First-principles data

Task: estimate the r2SCAN meta-GGA result for the (001) surface plane of tetragonal Al8Au4CaSi [No. 99] (terminated by half a layer of Ca, with Au beneath).
Answer: E_vac − E_F 2.54 eV

Q: What does r2SCAN meta-GGA give for the (001) surface of LaZn2Al [Cmcm] (ending in LaAl over Zn)?
A: The E_vac − E_F is 3.10 eV.

Task: estimate the r2SCAN meta-GGA result for the (131) surface of CeNiGa2 [Cmmm] (ending in Ni over Ga).
Answer: E_vac − E_F 3.52 eV

Task: estimate the r2SCAN meta-GGA result for the (0001) surface plane of hexagonal Al2CoSc6 [No. 189] (Sc3Al2-terminated, with Sc3Co beneath).
Answer: E_vac − E_F 3.18 eV

Task: estimate the r2SCAN meta-GGA result for the (001) surface plane of tetragonal NiMnLaGe2 [No. 119] (terminated by half a layer of La, with Ge beneath).
Answer: E_vac − E_F 2.12 eV

Task: estimate the r2SCAN meta-GGA result for the (312) surface plane of monoclinic Ni7Fe5 [No. 12] (Ni7Fe5-terminated, with Ni7Fe5 beneath).
Answer: E_vac − E_F 4.96 eV

Task: estimate the r2SCAN meta-GGA result for the (11-21) surface plane of hexagonal Ni6Si2B [No. 189] (terminated by 2 Si, with 2 Ni beneath).
Answer: E_vac − E_F 5.06 eV

Task: estimate the r2SCAN meta-GGA result for the (201) surface plane of orthorhombic Bi2Ca3O7 [No. 36] (terminated by half a layer of Bi, with Bi and 2 O beneath).
Answer: E_vac − E_F 3.49 eV

Task: estimate the r2SCAN meta-GGA result for the (100) surface of Hf2TiPd4As4 [Pm] (ending in half a plane of Ti over Pd).
Answer: E_vac − E_F 3.89 eV

Task: estimate the r2SCAN meta-GGA result for the (10-11) surface plane of rhombohedral Zn3PtMg2 [No. 166] (terminated by half a layer of Mg, with PtZn2 beneath).
Answer: E_vac − E_F 3.85 eV

Task: estimate the r2SCAN meta-GGA result for the (10-14) surface plane of rhombohedral Cr8Mn3AgS16 [No. 160] (terminated by Mn (out of AgMn), with 4 S and 4 Cr beneath).
Answer: E_vac − E_F 5.43 eV

Task: estimate the r2SCAN meta-GGA result for the (001) surface plane of tetragonal Fe2YbGe2 [No. 139] (Ge-terminated, with 2 Fe beneath).
Answer: E_vac − E_F 4.58 eV

Task: estimate the r2SCAN meta-GGA result for the (0001) surface of Zr3Ru3Ge2Si [P-62m] (ending in Ru3Ge2 over Zr3Si).
Answer: E_vac − E_F 4.80 eV

Task: estimate the r2SCAN meta-GGA result for the (211) surface of Ir3Sn7 [Im-3m] (ending in half a plane of Sn over 2 Sn).
Answer: E_vac − E_F 4.29 eV

Q: What does r2SCAN meta-GGA give for the (111) surface plane of C15 Mg2Th (terminated by 3 Mg, with Th beneath)?
A: The E_vac − E_F is 3.83 eV.

Task: estimate the r2SCAN meta-GGA result for the (001) surface plane of tetragonal AlZn4Sr2Si3 [No. 115] (terminated by half a layer of Sr, with Zn beneath).
Answer: E_vac − E_F 2.22 eV

Task: estimate the r2SCAN meta-GGA result for the (101) surface plane of tetragonal ZnZrSc2N [No. 123] (ScZnN-terminated, with ScZr beneath).
Answer: E_vac − E_F 2.95 eV

Task: estimate the r2SCAN meta-GGA result for the (100) surface plane of orthorhombic MoErB4 [No. 55] (terminated by B (out of ErMoB), with B, ErMo (out of ErMoB) and B beneath).
Answer: E_vac − E_F 4.40 eV

Q: What does r2SCAN meta-GGA give for the (10-11) surface plane of rhombohedral Rh4Mg3Sb [No. 166] (Mg-terminated, with Rh, Mg, Rh and Sb beneath)?
A: The E_vac − E_F is 3.75 eV.

Task: estimate the r2SCAN meta-GGA result for the (100) surface of La2Au [Pnma] (ending in 2 La over La).
Answer: E_vac − E_F 2.54 eV

Task: estimate the r2SCAN meta-GGA result for the (001) surface plane of tetragonal RhLaC2 [No. 76] (La-terminated, with C beneath).
Answer: E_vac − E_F 2.22 eV

Task: estimate the r2SCAN meta-GGA result for the (001) surface plane of tetragonal Pt2NbTi5 [No. 115] (Ti2Pt-terminated, with Nb beneath).
Answer: E_vac − E_F 4.25 eV

Task: estimate the r2SCAN meta-GGA result for the (101) surface plane of tetragonal InPd6Ti [No. 123] (terminated by 0.5 Pd (out of 2 Pd), with PdIn, 2 Pd and TiPd beneath).
Answer: E_vac − E_F 4.29 eV

Task: estimate the r2SCAN meta-GGA result for the (10-11) surface plane of hexagonal Mn2Hf [No. 194] (terminated by half a layer of Mn, with 2 Mn beneath).
Answer: E_vac − E_F 3.97 eV